Calculations on Sc₄AsS₃ [No. 139] with r2SCAN yield a net magnetic moment of 0.00 μB/atom.

Calculations on SrYScTe4 [Pnma] with diffusion Monte Carlo on cohesion (with LDA's fixed nodes, against r²SCAN+rVV10) yield a correction by diffusion Monte Carlo to the cohesive energy of -0.04 eV per atom.

With diffusion Monte Carlo on cohesion (with LDA's fixed nodes, against r²SCAN), we obtain for BaSr₂MgSi₂O₈ [No. 164] a correction by diffusion Monte Carlo to the cohesive energy of -0.05 eV per atom.

With r2SCAN, we obtain for the (213̄0) surface plane of ScPd₂B [No. 180] a surface energy of 1.85 J/m2.

In the lab, ZnAl2Te4 (I-4) shows a density of 4.95 g/cm³ (defect chalcopyrite (uncertain)). Calculations on ZnAl2Te4 [I-4] with r²SCAN+rVV10 yield a density of 4.91 g/cm³, an energy above competing phases of -24 meV/atom and a cohesive energy of 3.29 eV/atom.

Calculations on RhZn₇ [No. 225] with r2SCAN yield a bulk modulus of 124 GPa.

With r2SCAN, we obtain for GeMoO₄ [No. 109] a formation energy of -1.88 eV/atom.

Calculations on tetrachlorodiphosphine [No. 2] with an optimally tuned hybrid (PBE-based) yield a theoretical excess of the least direct gap over the band gap, by the optimally tuned hybrid of 0.22 eV, a tuned share of exact exchange at short range of 35.5 % and a spread of the Wannier function that it's tuned on of 3.40 Å².